Simulation summary

Within r²SCAN, Sc$_{5}$MgIn$_{3}$ [P6$_{3}$/mcm] is found to have a bulk modulus B$_{0}$ of 68 GPa.
Ba$_{2}$Sc$_{2}$O$_{5}$ [Ima2] was studied in HSE, where its calculated smallest direct band-gap energy E$_{g}$,dir equals 4.31 eV, its calculated band-gap energy (incl. SOC) equals 4.31 eV, its crystal density equals 5.05 g/cm3 and its formation energy with respect to competing phases equals 23 meV/atom.